| Compound | Space group | Theory | Result |
|---|---|---|---|
| KNdCdCl6 | P-31c | r2SCAN+rVV10 | volume 31 Å^3/atom |
| CdFe2I6Cl2 | P-3 | r2SCAN+U+rVV10 | electron effective mass for density of states calculations 4.6 m₀; electron effective density of states (Nc) at room temperature 2.5e+20 cm⁻³; spacing of the two lowest conduction bands in the spin channel of the CBM 0.01 eV; effective mass (holes) 2.9 m₀; density of states effective mass of holes 3.9 m₀; effective density of states in the valence band at room temperature 1.9e+20 cm⁻³ |
| Ra2EuMoO6 | Fm-3m | r²SCAN | Eu atomic magnetic moment μ(Eu) 6.33 μ_B; Mo atomic magnetic moment μ(Mo) 0.27 μ_B |
| CaRh3Si2 | P6/mmm | r²SCAN | imaginary part of the interband dielectric function at 3 eV 7.2; imaginary part of the interband dielectric function at 5 eV 5.9 |
| Gd2Au5Al10Si2 | I4/mmm | r²SCAN | C11 167 GPa; C12 75.9 GPa; C13 88.6 GPa; C33 176 GPa; C44 61.7 GPa; C66 41.5 GPa |
| CaAgGaF6 | P-31c | r²SCAN | energy offset between the first and second valence bands 0.00 eV |
| SrCo2Sn8 | Cccm | r²SCAN | number of electrons in occupied 3d states per Co atom 8.1; mean energy of the filled cobalt 3d states measured from the Fermi level -1.66 eV; number of electrons in occupied 5s states per Sn atom 1.5; mean energy of the filled tin 5s states measured from the Fermi level -7.16 eV; number of electrons in occupied 5p states per Sn atom 2.6; mean energy of the filled tin 5p states measured from the Fermi level -3.22 eV |
| CsCl-type LiHg | Pm-3m | r²SCAN | reflectivity at 450 nm 78 %; reflectivity at 550 nm 73 %; reflectivity at 633 nm 73 %; reflectivity at 650 nm 73 % |
| BaSr3Ti4O12 | P4/mmm | r²SCAN | barium electric field gradient (V_zz) 1.30 ×10²¹ V/m²; η of the EFG at Ba 0.00; Ba quadrupolar coupling constant C_Q (absolute value) 7.41 MHz; highest ν_NQR(Ba) 3.71 MHz |
| C12H32Cl2CuN4O8 | P-1 | r2SCAN+rVV10 | C11 17.7 GPa; C12 7.7 GPa; C13 11.3 GPa; C22 20.2 GPa; C23 10.1 GPa; C33 23.5 GPa |
| beta2-Na2ThF6 | - | r²SCAN | bulk modulus B 58 GPa |
| RhIr2Zn5 | I4/mmm | r²SCAN | energy width ΔE of the hyperbolic window 0.00 eV; absorptive part ε_2 of the interband dielectric function averaged from 800 to 2500 nm 43 |
| Sc2Ni2Si | C2/c | r²SCAN | number of electrons in occupied 3d states per Sc atom 1.9; mean energy of the filled scandium 3d states measured from the Fermi level -2.18 eV; number of electrons in occupied 3d states per Ni atom 8.9; mean energy of the filled nickel 3d states measured from the Fermi level -2.37 eV; number of electrons in occupied 3p states per Si atom 3.4; mean energy of the filled silicon 3p states measured from the Fermi level -3.56 eV |
| TlInS2 | R-3m | r²SCAN | number of electrons in occupied 6s states per Tl atom 1.8; centre of gravity of the occupied Tl 6s states with respect to the top of the valence band -4.74 eV; number of electrons in occupied 6p states per Tl atom 0.9; number of electrons in occupied 5s states per In atom 0.9; centre of gravity of the occupied In 5s states with respect to the top of the valence band -6.15 eV; number of electrons in occupied 5p states per In atom 1.5 |
| CsRhP2S7 | C2 | r2SCAN + spin-orbit coupling | spin-splitting energy ΔE (VB) 84 meV; spin-splitting energy ΔE (CB) 0.00 meV |
| LaSc2Ag | P4/mmm | r²SCAN | bulk modulus B 50 GPa |
| Y6PSe5 | C2/m | r²SCAN | ⟨V_Bader⟩(Y) 16.0 Å³; ⟨V_Bader⟩(P) 30.7 Å³; ⟨V_Bader⟩(Se) 31.9 Å³ |
| CaGaSn | P63/mmc | r²SCAN | absorptive part ε_2 of the interband dielectric function averaged from 800 to 2500 nm 7.9 |
| Hf3Ni4Ge4 | Immm | r²SCAN | bulk modulus B 173 GPa |
| elpasolite K2NaFeF6 | - | r2SCAN+U | mean Fe spin magnetic moment including the spin polarization it induces 5 μ_B |
| AgNpI6 | C2/m | r2SCAN+rVV10 | Ag-site μ_spin magnitude (incl. SOC) 0.14 μ_B; Np-site μ_spin magnitude (incl. SOC) 2.95 μ_B |
| Y4BiSb2As | P2/m | r2SCAN+rVV10 | mean energy of the filled arsenic 4p states measured from the Fermi level -2.50 eV |
| Tl3HfF7 | R3m | r²SCAN | number of electrons in occupied 6s states per Tl atom 1.8; centre of gravity of the occupied Tl 6s states with respect to the top of the valence band -1.81 eV; number of electrons in occupied 6p states per Tl atom 0.5; centre of gravity of the occupied Tl 6p states with respect to the top of the valence band -2.90 eV; number of electrons in occupied 5d states per Hf atom 1.4; centre of gravity of the occupied Hf 5d states with respect to the top of the valence band -3.92 eV |
| Sc2Ni5GaB2 | P4/mbm | r²SCAN | real part of the relative permittivity at 633 nm 0.97; optical dielectric constant (imaginary part, 633 nm) 14 |